GGA-PBEsol run on O5SbTa (P2/m) finished: formation energy = -2.11 eV atom⁻¹
GGA-PBE run on Zn4SSe2Te (Pmm2), +1% uniaxial strain along [100] finished: calculated band gap E_g = 1.12 eV